LAK on r2SCAN geometries run on a-InGaZnO4 obtained at a quenching rate of 270 K ps⁻¹, O atom (bonded to 1 In, 2 Ga and 1 Zn; 3.40 Å from the defect) at interstitial H (charge +1; as a hydroxyl; nearest metals Ga at 2.4 Å, Zn at 2.5 Å, Zn at 2.6 Å, In at 2.9 Å and Zn at 2.9 Å) (remark: such values missed their lab check; a learned potential made the glass; includes a lasting rearrangement of the glass) finished: ¹⁷O quadrupole coupling constant (C_Q) = -1.84 MHz